DFT results

formula, space group, functional, cell parameter a [Å], c [Å], D_calc [g/cm3], mean nearest-neighbor separation [Å]
Co₇GeSi₆, #123, PBEsol, 2.719, 20.22, 7.263, 2.384